Computed values

HSE06-D3//r2SCAN+rVV10 gives BuOH adsorbed on amorphous SiO2 with 2.1 OSiMe3 and 2.1 OH per nm² (adsorbed without dissociation, 0.69/nm²) (remark: not checked against measurements; distant slab atoms move, so it may depend on the cell's size; one small patch, and a learned potential made the glass; the surface is metastable, as it has a lower form) a ΔE_ads (negative means binding) of -0.91 eV.
transition-state theory on r2SCAN+rVV10 gives the reaction SiH3CH3(g) → SiH2CH3* + H* (dissociative adsorption) at the two atoms of one dimer (bare Ge and bare Ge) on clean Si(001)-2×1 (2.36 nm² cell) (remark: this method missed its lab check on barriers) a log10 of the rate coefficient in s⁻¹ for crossing the barrier out of the adsorbed state at 800 °C of 9.7 and a log10 of the rate coefficient in s⁻¹ for crossing the barrier out of the adsorbed state at 1000 °C of 10.0.